formula, system, method, remark, result
SiO₂/GaN(1-100) interface, N atom (bonded to 1 Si at 1.78 Å and 3 Ga at 1.88 to 1.96 Å; 1.9 Å from the defect's centre; 0.9 Å into the GaN from the interface) at a Ga dangling bond (backed by three N) (charge +1; 1.0 Å into the GaN from the interface) in a stack, DFT-HSE06, one small model of the interface, IAO partial charge on N in the ground state -0.93 e
Ag at the fcc Rh Σ9 (221)[1-10] symmetric tilt GB, one solute atom per 0.87 nm², DFT-PBEsol, the same calculation in r2SCAN missed its lab check, "lowest segregation energy, referenced to a substitutional site in bulk Rh (negative values favour segregation) -0.33 eV"